## tetragonal Mg2PdBi (P4/mmm)
r2SCAN results
average volume per atom: 21.1 A^3/atom

## hexagonal La6NiSn2 (P-62m)
r2SCAN results
average volume per atom: 31.3 A^3/atom

## monoclinic Rb2Zn2OS2 (C2/m)
r2SCAN results
average volume per atom: 22.0 A^3/atom

## tetragonal TaVCrRu (P4mm)
r2SCAN results
average volume per atom: 14.0 A^3/atom

## monoclinic Cu3CrF8 (C2)
r2SCAN+U results
average volume per atom: 13.0 A^3/atom

## Sc6SiSe3S2 (C2/m)
r2SCAN results
average volume per atom: 19.6 A^3/atom

## monoclinic V2WO8 (Cm)
r2SCAN results
average volume per atom: 13.0 A^3/atom

## monoclinic RbAmCl6 (C2/m)
r2SCAN+rVV10 results
average volume per atom: 29.8 A^3/atom